DFT results

Compound & Space group & Case & Method & Remark & Result \\
\hline
HfTi$_3$C$_3$Si & R3m & - & LDA & - & average DOS within approximately ±0.2 eV of the Fermi level 0.290 states/eV per atom \\
Hf$_5$Au$_3$ & P4/mmm & - & r²SCAN & - & atomic volume 20 Å³ per atom \\
NbW$_4$Mo$_5$ & P4/mmm & +2% strain along [001], no Poisson relaxation & GGA-PBEsol & doubtful & E$_{strained}$ − E$_{unstrained}$ 9.344 meV/atom \\
Li$_3$VSe$_4$ & Imm2 & - & GGA-PBEsol & - & atomic volume 24 Å³ per atom \\
Ge$_5$CdSe$_4$Te$_2$ & Pmm2 & - & r²SCAN & - & ΔE$_f$ 0.0 eV/atom \\
C16H4Br4N4 & P-1 & +1.2% biaxial strain in the (100) plane & rVV10 & - & E$_{strained}$ − E$_{unstrained}$ 0.482 meV/atom; mean biaxial stress (tension positive) 0.453 GPa \\
FeGe2 & I4/mcm & - & r²SCAN & doubtful: the average over energy may be far from the value at the Fermi level itself, and can even change the other way & average DOS within approximately ±0.2 eV of the Fermi level 0.401 states/eV per atom \\
NpFe$_2$Ge$_2$ & I4/mmm & - & LDA & - & atomic volume 15 Å³ per atom \\
BaAu$_2$HfSe$_4$ & I222 & cell parameters taken from BaAg$_2$HfSe$_4$ & PET-OMAD-S (machine-learned potential) & - & compression modulus 37 GPa \\
HfZrAsP & P-6m2 & - & GGA-PBEsol & without LO-TO splitting & highest phonon wavenumber at q = 0 (without LO–TO splitting) 390 cm⁻¹ \\
Tl$_4$SSe & C2/m & -2.4% biaxial strain parallel to (010), zero out-of-plane strain & r²SCAN+rVV10 & - & average nearest-neighbor distance ⟨d$_{NN}$⟩ 2.904 Å; shortest bond length from S to its first coordination sphere 2.859 Å; longest S–X distance (X = first-shell neighbor) 2.932 Å \\
La2Rh4Si4ON & P4/mmm & - & GGA-PBEsol & - & ΔE$_f$ -1.4 eV/atom \\
HfTaNb2S8 & C2/m & +3% biaxial strain in the (100) plane, other dimensions held & r²SCAN+D3(BJ) & - & average DOS within approximately ±0.4 eV of the Fermi level 0.418 states/eV per atom; E$_{strained}$ − E$_{unstrained}$ 21.62 meV/atom; mean biaxial stress (tension positive) 5.296 GPa \\
Zr$_6$TiV$_3$Ag$_2$ & Cmcm & - & GGA-PBEsol & not the ground state; doubtful: the run may have ended in a false, metastable or unconverged electronic or spin state & average DOS within approximately ±0.4 eV of the Fermi level 1.337 states/eV per atom; max. atomic spin moment m$_s$ 0.696 μ_B; energy relative to the ordered I4mm structure 4.826 meV/atom; near-E$_F$ spin polarization -0.78 % \\
Hf$_2$Mo & C2/m & - & MS0 & - & average DOS within approximately ±0.2 eV of the Fermi level 0.871 states/eV per atom \\
MgZrNi & P-62m & - & LDA & - & average DOS within approximately ±0.2 eV of the Fermi level 0.806 states/eV per atom \\
C$_{18}$H$_{12}$N$_2$Se$_2$ & P-1 & - & r²SCAN+D3(BJ) & doubtful: it relaxed to a cell whose proportions differ from the given one's by over 8% & lowest optical-branch frequency at the BZ center (negative for an imaginary mode) 44.54 cm⁻¹ \\
Sn$_3$Si$_5$C$_6$Ge$_2$ & P3m1 & +1.6% biaxial strain parallel to (0001), zero out-of-plane strain & vdW-DF-cx & - & average DOS within approximately ±0.4 eV of the Fermi level 0.119 states/eV per atom \\
Y$_2$FeAu & P4/mmm & - & LDA+SOC & - & calculated energy gap 0.0 eV \\
Zn$_2$LaBiO$_6$ & R-3 & +1.8% [11-20]/[1-100] shear strain & GGA-PBEsol & - & CBM effective mass 0.46 m0 \\
Nb3B2 & P4/mbm & +1.2% biaxial strain in the (001) plane & r²SCAN & - & strain perpendicular to the (001) plane -0.654 % \\
SrLa2HfO6 & R-3 & - & r²SCAN & - & CBM effective mass 0.60 m0 \\
Rh$_2$Au$_4$In$_7$Sn & Pm & - & HSE & - & calculated energy gap 0.0 eV \\
HfAuCuIn & F-43m & - & WC & doubtful: it includes the strain energy of another functional's geometry & ΔE$_f$ -0.3 eV/atom \\